{"compound": "YPbPSe", "space_group": "P4/mmm, no. 123", "method": "MACE-MPA-0 (machine-learned potential)", "lowest optical phonon frequency at Γ (imaginary shown as negative) [cm-1]": 45.14}
{"compound": "Li2NbBiSe6", "space_group": "R-3, no. 148", "system": "at a pressure of 6 GPa", "method": "PBEsol", "volume change [%]": -10.30}